1. Mg2NbAg3 (space group P4/mmm), on the lattice of Mg2NbPd3: r2SCAN+SOC density of states within about 0.2 eV of the Fermi level 0.403 states/eV per atom
2. InZrHf2C (space group P4/mmm): HSE06 energy of formation -0.58 eV/atom